## clean Si(111)-2×2 with adatoms, band of the antisymmetric Ge-H stretch of GeH3 bonded to Si (2 modes per cell) at the reacting site after the step GeH4(g) → GeH3* + H* (at an adatom and the nearest rest atom (bare Si and bare Si)), 1.5 nm² cell
rev-vdW-DF2 results
remark: the product may have lower forms
harmonic vibrational frequency (intensity-weighted average): 2063 cm^-1

## β-silicon nitride, vacancy–hydrogen complex (Vac_Si–H_i), charge -3, Cs symmetry, local vibrational mode: the highest of 2 found about its light atoms, mainly a stretch of N-H
r2SCAN results
vibrational frequency in the harmonic approximation: 3265 cm^-1
harmonic vibrational frequency of the deuterated defect (H → D): 2388 cm^-1
harmonic vibrational frequency with one ¹⁴N atom 1.03 Å from the defect's H replaced by ¹⁵N: 3258 cm^-1

## alpha-quartz silica (P3_221, no. 154), aluminum–boron complex (Al_Si–B_Si), charge -1, C1 symmetry, local vibrational mode: the only one, in a phonon gap
HSE06 at r2SCAN's lattice results
remark: its lab check passed, but had no case like this; may lie within the host's longitudinal optical band
vibrational frequency in the harmonic approximation: 937 cm^-1

## ferroelectric orthorhombic hafnium oxide, interstitial hydrogen atom, charge -1, C1 symmetry, local vibrational mode: the highest of 3
PBEsol at r2SCAN's lattice results
harmonic frequency calculated in the 96-atom host supercell with one k-point: 1529 cm^-1

## hydroxylated α-Al2O3(0001) surface with 15.3 bridging OH groups per nm², band of the bend of OH bonded to two Al (mixed with the bend of OH bonded to two Al and Hf; the 2nd highest in wavenumber of 3 such; one mode per cell) at the reacting site after the step O-H* + Hf(OMe)4 → O-Hf(OMe)3* + MeOH, cell area 1.4 nm²
r2SCAN+rVV10 results
remark: such values missed their lab check in r2SCAN+rVV10; the product may have lower forms
vibrational frequency in the harmonic approximation: 1058 cm^-1
harmonic frequency with H replaced by D: 791 cm^-1

## 4H-SiC (P63mc), F on C's site, 4H polytype, charge 0, Cs symmetry, local vibrational mode: the only one, mainly a stretch of Si-F, in a phonon gap
HSE06 at r2SCAN's lattice results
remark: its lab check passed, but had no case like this
vibrational frequency in the harmonic approximation: 682 cm^-1